DFT results

Formula & Case & Method & Remark & Result \\
\hline
Si$_{32}$C$_{16}$O$_{48}$H$_{32}$ supercell representing OSG (SiCOH) with one CH$_2$ bridge per three oxygen bridges & reaction Si-O + HCl → Si-Cl + H-O of one molecule with one Si-O bond, at one 1.62 Å bond picked as typical, with the attacked Si bonded to 3 O and 1 C, and the leaving O to 2 Si at an angle of 142° to the bond, with the molecule beside it, before it reacts & r2SCAN+rVV10 & the glass is a bond-switching model & Bader charge of the attacked Si 3.17 e; Bader charge of the leaving O -1.64 e; Bader charge of the molecule's Cl -0.46 e; Bader charge of the transferred H 0.42 e \\
amorphous InGaZnO4 of low density (5.53 g/cm³) & Ga atom (bonded to 4 O at 1.83 to 1.94 Å), defect-free, quenched sample 3 & r2SCAN with semicore states & such values missed their lab check; a learned potential made the glass & quadrupole coupling C_Q of ⁷¹Ga 24.2 MHz \\
epitaxial Pd strained to the in-plane lattice of Zn(0001) & - & rev-vdW-DF2 & the same calculation in r2SCAN+rVV10 missed its lab check on wetting & energy per atom to add monolayer 1 from the unstrained bulk metal (negative if it wets) 0.11 eV; energy per atom to add monolayer 2 from the unstrained bulk metal 0.12 eV; energy per atom to add monolayer 3 from the unstrained bulk metal 0.12 eV; change in surface energy from the first monolayer, against the bulk metal 0.28 J/m²; binding energy per atom of the first monolayer against free atoms (positive if bound) 3.92 eV; energy per atom to bury the first monolayer under the substrate's top layer -0.49 eV \\
amorphous Si$_3$N$_4$, surface groups: 4.3 NH$_2$/nm² + 4.3 NH/nm² & reaction [C2H3O2]* + Ru(dmbd)(CO)3 → [C2H3O2]Ru(dmbd)(CO)2* + CO (Ru(dmbd)(CO)3 = tricarbonyl(2,3-dimethylbutadiene)ruthenium) at a full inhibitor layer of acetic acid (bound by AcOH + NH2* → C2H3O2* + NH3; 4.3 per nm²), 1.16 nm² cell & r2SCAN+rVV10 & not checked against measurements; a spectator ligand has slipped on or left its metal; its edge-sharing tetrahedra may be unusually reactive; one patch of a glass that a learned potential made; the slab has a lower form & reaction energy (from the separated reactants to the separated products) 1.24 eV \\